With rev-vdW-DF2, we obtain for SiCl3 on Rh(100) (remark: some starts fell apart, so it may be short-lived) a shortest bond from adsorbate Cl to surface Rh of 2.51 Å, a shortest bond from adsorbate Si to surface Rh of 2.25 Å and a longest Cl-Si bond length within the adsorbate of 2.25 Å.